CCSD(T)//ωB97X-D3(BJ) run on gas-phase dissociative ionization e⁻ + VCl3(OEt) → VCl2(OEt)⁺ + Cl + 2 e⁻ (remark: not checked against measurements; some of this molecule's thresholds have a large triples correction) finished: thermochemical threshold at 0 K = 11.48 eV
CCSD(T)//ωB97X-D3(BJ) run on gas-phase dissociative ionization e⁻ + Se(NH2)(NHtBu) → Se(NH2) + NHtBu⁺ (rearranged) + 2 e⁻ (remark: not checked against measurements) finished: thermochemical threshold at 0 K = 7.28 eV
B2GP-PLYP-D3(BJ)//ωB97X-D3(BJ) run on the gas-phase dissociative electron attachment e⁻ + BMe2(SiMe3) → BMe2 + SiMe3⁻ (remark: not checked against measurements) finished: thermochemical threshold at 0 K = 2.79 eV
B2GP-PLYP-D3(BJ)//ωB97X-D3(BJ) run on the gas-phase ion-pair formation e⁻ + Mn(SiH3)(CO)5 → Mn(CO)5⁺ + SiH3⁻ + e⁻ (remark: not checked against measurements; the double hybrid and the other functionals disagree) finished: thermochemical threshold at 0 K = 9.89 eV
r2SCAN-D4//ωB97X-D3(BJ) run on gas-phase dissociative ionization e⁻ + La(SiMe3)Cl2 → LaCl2⁺ + SiMe3 + 2 e⁻ (remark: not checked against measurements) finished: thermochemical threshold at 0 K = 8.07 eV
CCSD(T)//ωB97X-D3(BJ) run on gas-phase dissociative ionization e⁻ + Hf(vinyl)4 → Hf(vinyl)3 + C2H3⁺ + 2 e⁻ (remark: not checked against measurements) finished: thermochemical threshold at 0 K = 12.33 eV
B2GP-PLYP-D3(BJ)//ωB97X-D3(BJ) run on the gas-phase dissociative ionization e⁻ + Cu(acac)(py) → Cu(acac)⁺ + pyridine + 2 e⁻, acac: acetylacetonato, py: pyridine (remark: not checked against measurements; the double hybrid and the other functionals disagree) finished: thermochemical threshold at 0 K = 9.85 eV
ωB97M-V//ωB97X-D3(BJ) run on gas-phase dissociative electron attachment e⁻ + ScH(NMe2)2 → ScH(NMe2)⁻ + NMe2 (remark: not checked against measurements) finished: thermochemical threshold at 0 K = 3.23 eV
CCSD(T)//ωB97X-D3(BJ) run on polar dissociation of an isolated WFCl₅ molecule to WCl₅⁺ and F⁻ by electron impact (remark: not checked against measurements; some of this molecule's thresholds have a large triples correction) finished: thermochemical threshold at 0 K = 9.01 eV
PBE0-D3(BJ)//ωB97X-D3(BJ) run on gas-phase dissociative electron attachment e⁻ + WO2(NEt2)2 → WO(NEt2)2 + O⁻ (remark: not checked against measurements) finished: thermochemical threshold at 0 K = 5.81 eV
B2GP-PLYP-D3(BJ)//ωB97X-D3(BJ) run on gas-phase dissociative ionization e⁻ + PtCl2(PMe3) → PtCl(PMe3) + Cl⁺ + 2 e⁻ (remark: not checked against measurements; includes a large, rough spin-orbit shift) finished: thermochemical threshold at 0 K = 16.43 eV
B2GP-PLYP-D3(BJ)//ωB97X-D3(BJ) run on ionizing collision of an electron with a free TaF₄(NiPr₂) molecule producing TaF₃(NiPr₂) + F⁺ + 2e (remark: not checked against measurements) finished: thermochemical threshold at 0 K = 23.44 eV
PBE0-D3(BJ)//ωB97X-D3(BJ) run on gas-phase dissociative ionization e⁻ + Co(CO)(NO)(NMe3) → Co(CO)(NMe3)⁺ + NO + 2 e⁻ (remark: not checked against measurements; the double hybrid and the other functionals disagree) finished: thermochemical threshold at 0 K = 7.42 eV
PBE0-D3(BJ)//ωB97X-D3(BJ) run on gas-phase dissociative electron attachment e⁻ + GaMe3(py) → GaMe2(py) + CH3⁻, py: pyridine (remark: not checked against measurements) finished: thermochemical threshold at 0 K = 2.95 eV
PBE0-D3(BJ)//ωB97X-D3(BJ) run on gas-phase dissociative electron attachment e⁻ + BMe2(tBu) → BMe2 + tBu⁻ (remark: not checked against measurements) finished: thermochemical threshold at 0 K = 3.98 eV
ωB97M-V//ωB97X-D3(BJ) run on gas-phase Cr(CO)₅⁺ production via e⁻ + Cr(C₂H₄)(CO)₅ → Cr(CO)₅⁺ + C₂H₄ + 2e⁻ (remark: not checked against measurements; far from the other functionals; the double hybrid and the other functionals disagree; a ground state's spin is unsure) finished: thermochemical threshold at 0 K = 8.56 eV
r2SCAN-D4//ωB97X-D3(BJ) run on the gas-phase dissociative ionization e⁻ + ScCl2(NEt2) → ScCl2⁺ + NEt2 + 2 e⁻ (remark: not checked against measurements) finished: thermochemical threshold at 0 K = 10.74 eV
B2GP-PLYP-D3(BJ)//ωB97X-D3(BJ) run on dissociative electron capture by gaseous PCl₂(NiPr₂) to give PCl(NiPr₂) + Cl⁻ (remark: not checked against measurements) finished: thermochemical threshold at 0 K = -0.06 eV
CCSD(T)//ωB97X-D3(BJ) run on gas-phase ion-pair formation e⁻ + AlCl2(NEt2) → AlCl2⁻ + NEt2⁺ (rearranged) + e⁻ (remark: not checked against measurements) finished: thermochemical threshold at 0 K = 6.82 eV
B2GP-PLYP-D3(BJ)//ωB97X-D3(BJ) run on gas-phase ion-pair formation e⁻ + Zr(tBu)(OMe)3 → Zr(tBu)(OMe)2⁺ + OCH3⁻ + e⁻ (remark: not checked against measurements) finished: thermochemical threshold at 0 K = 9.00 eV
CCSD(T)//ωB97X-D3(BJ) run on gas-phase ion-pair formation e⁻ + BMe2(NC4H8) → BMe2⁻ + NC4H8⁺ (rearranged) + e⁻, ligand: pyrrolidino (remark: not checked against measurements) finished: thermochemical threshold at 0 K = 10.42 eV
CCSD(T)//ωB97X-D3(BJ) run on gas-phase dissociative ionization e⁻ + WCp2H2 → WCpH2 + Cp⁺ + 2 e⁻ (remark: not checked against measurements; a large triples correction; a ground state's spin is unsure) finished: thermochemical threshold at 0 K = 14.08 eV
PBE0-D3(BJ)//ωB97X-D3(BJ) run on gas-phase dissociative electron attachment e⁻ + WHEt5 → WEt5 + H⁻ (remark: not checked against measurements) finished: thermochemical threshold at 0 K = 1.45 eV
CCSD(T)//ωB97X-D3(BJ) run on gas-phase dissociative electron attachment e⁻ + ZrF4(NCMe) → ZrF4⁻ + MeCN, NCMe: acetonitrile (remark: not checked against measurements) finished: thermochemical threshold at 0 K = 0.22 eV
CCSD(T)//ωB97X-D3(BJ) run on the gas-phase dissociative ionization e⁻ + SiCl2(SMe) → SiCl2 + SMe⁺ (rearranged) + 2 e⁻ (remark: not checked against measurements) finished: thermochemical threshold at 0 K = 9.76 eV
r2SCAN-D4//ωB97X-D3(BJ) run on gas-phase dissociative ionization e⁻ + Co(CO)2(NO)(PMe3) → Co(CO)2(PMe3)⁺ + NO + 2 e⁻ (remark: not checked against measurements) finished: thermochemical threshold at 0 K = 9.33 eV
r2SCAN-D4//ωB97X-D3(BJ) run on gas-phase dissociative ionization e⁻ + SbMe2(NiPr2) → SbMe(NiPr2) + CH3⁺ + 2 e⁻ (remark: not checked against measurements) finished: thermochemical threshold at 0 K = 12.35 eV
PBE0-D3(BJ)//ωB97X-D3(BJ) run on the gas-phase dissociative ionization e⁻ + NbF4(NEtMe) → NbF4⁺ + NEtMe + 2 e⁻ (remark: not checked against measurements) finished: thermochemical threshold at 0 K = 11.16 eV
CCSD(T)//ωB97X-D3(BJ) run on gas-phase dissociative electron attachment e⁻ + GaF3(NHMe2) → GaF2(NHMe2)⁻ (as loosely held pieces) + F (remark: not checked against measurements) finished: thermochemical threshold at 0 K = 3.78 eV
CCSD(T)//ωB97X-D3(BJ) run on gas-phase dissociative electron attachment e⁻ + SnCl3(NMe2) → SnCl2(NMe2)⁻ + Cl (remark: not checked against measurements) finished: thermochemical threshold at 0 K = 0.16 eV
CCSD(T)//ωB97X-D3(BJ) run on gas-phase dissociative electron attachment e⁻ + TaF4(NHMe) → TaF3(NHMe)⁻ + F (remark: not checked against measurements) finished: thermochemical threshold at 0 K = 4.71 eV
r2SCAN-D4//ωB97X-D3(BJ) run on gas-phase dissociative ionization SnCl₃(hfac) + e⁻ → SnCl₃ + hfac⁺ (rearranged) + 2 e⁻, hfac: hexafluoroacetylacetonato (remark: not checked against measurements) finished: thermochemical threshold at 0 K = 13.01 eV